Calculated properties

the transition state for diffusion of H into the Mo/Si-terminated tetragonal MoSi2(110) surface (1.9 H atoms/nm², between its most stable site up to 2.15 Å deep and that 2.15 to 4.3 Å deep) was studied in rev-vdW-DF2, where its largest atomic displacement in the host lattice equals 0.20 Å and its host-lattice strain energy equals 0.45 eV.